First-principles data

- tetragonal ScNi$_{2}$Si$_{3}$ (I4/mmm), +3% [100] uniaxial strain, lateral dimensions fixed: PET-MAD-S 1.6 (machine-learned potential) energy relative to the unstrained cell 8.193 meV/atom, uniaxial stress, positive in tension 6.094 GPa
- orthorhombic AlMo$_{5}$ (Cmmm), (010) biaxial strain, ε = -0.75%: EAM (force field) energy relative to the unstrained cell 1.972 meV/atom, mean in-plane stress, positive in tension -2.658 GPa
- rhombohedral BiAlO3 (R3c), +2% biaxial strain in the (10-10) plane: DFT-PBEsol energy relative to the unstrained cell 6.118 meV/atom, mean in-plane stress, positive in tension 4.603 GPa
- rhombohedral Tl$_{3}$AsS$_{3}$ (R3m), (0001)-plane biaxial strain: +1.6%, cell clamped out of plane: SevenNet-0 (machine-learned potential) (remark: doubtful: it relaxed to a cell whose proportions differ from the given one's by over 8%) energy relative to the unstrained cell 0.715 meV/atom, mean in-plane stress, positive in tension 0.243 GPa
- rhombohedral SrIn$_{2}$SnO$_{6}$ (R$\bar{3}$), (0001) biaxial strain, ε = +0.5%: SevenNet-l3i5 (machine-learned potential) energy relative to the unstrained cell 0.639 meV/atom, mean in-plane stress, positive in tension 1.255 GPa
- rhombohedral In$_{5}$Ga$_{2}$PSb$_{6}$ (R3m), (0001) biaxial strain, ε = +1%: vdW-DF2 energy relative to the unstrained cell 1.437 meV/atom, mean in-plane stress, positive in tension 0.632 GPa
- monoclinic Sb$_{2}$AsS$_{2}$ (C2/m), (100)-plane biaxial strain: +4.5%, cell clamped out of plane: DFT (LDA) energy relative to the unstrained cell 28.93 meV/atom, mean in-plane stress, positive in tension 4.038 GPa
- Hf2TiIrO8 (C2/m), -4.5% biaxial strain in the (001) plane, other dimensions held: MACE-MPA-0 (machine-learned potential) energy relative to the unstrained cell 72.74 meV/atom, mean in-plane stress, positive in tension -20.86 GPa
- Ba4SnGe3O12 (P1), -1% biaxial strain in the (001) plane: PET-OMAD-S (machine-learned potential) energy relative to the unstrained cell 1.160 meV/atom, mean in-plane stress, positive in tension -1.081 GPa
- Ba4RhP (C2/m), +1.6% biaxial strain in the (001) plane, other dimensions held: MACE-MPA-0 (machine-learned potential) energy relative to the unstrained cell 1.731 meV/atom, mean in-plane stress, positive in tension 0.361 GPa
- y-Y$_{2}$Si$_{2}$O$_{7}$, (010) biaxial strain, ε = +0.5%: DFT-r2SCAN energy relative to the unstrained cell 0.247 meV/atom, mean in-plane stress, positive in tension 0.896 GPa
- monoclinic Sn$_{2}$BiScSe$_{2}$S$_{3}$ (Cm), (001) biaxial strain, ε = +2.4%: PET-OMat-S (machine-learned potential) energy relative to the unstrained cell 8.160 meV/atom, mean in-plane stress, positive in tension 1.887 GPa
- trigonal ordered Si$_{0.25}$Ge$_{0.75}$ (P3m1), (0001)-plane biaxial strain: +3%, cell clamped out of plane: PET-MAD-S 1.6 (machine-learned potential) energy relative to the unstrained cell 20.01 meV/atom, mean in-plane stress, positive in tension 4.493 GPa
- orthorhombic HfO$_{2}$ (Pmn2$_{1}$), [100], [010] shear strain component = +3.38%: PET-OMAD-S+D3(BJ) (machine-learned potential) energy relative to the unstrained cell 3.857 meV/atom, shear stress 3.379 GPa
- orthorhombic Ba$_{5}$ZnCd$_{5}$ (Amm2), (001) biaxial strain, ε = -1%: SevenNet-0 (machine-learned potential) energy relative to the unstrained cell 0.342 meV/atom, mean in-plane stress, positive in tension -0.163 GPa
- rhombohedral MnO (R$\bar{3}$m), (0001) biaxial strain, ε = -3.6%: MACE-MPA-0 (machine-learned potential) (remark: doubtful) energy relative to the unstrained cell 30.64 meV/atom, mean in-plane stress, positive in tension -12.01 GPa